DFT results

[r²SCAN+rVV10] bare Ru(0001), reaction Ru(EtCp)2 → C14H17Ru* + H* (by C-H scission; Ru(EtCp)2 = bis(ethylcyclopentadienyl)ruthenium) at a full inhibitor layer of pyridine (bound by pyridine → pyridine*; 2.5 per nm²), 1.57 nm² cell (remark: other bonds change too; the inhibitors move aside, over an unknown barrier): Bader charge of the reacting C atom at the transition state = -0.29 e, Bader charge of the reacting H atom at the transition state = 0.00 e